HSE predicts that MoP (space group Cmcm) has a density of electronic states g(E) within roughly 0.2 eV on either side of the Fermi level of 0.431 states/eV per atom and an avg. Fermi velocity vF of 6.213 10⁵ m/s.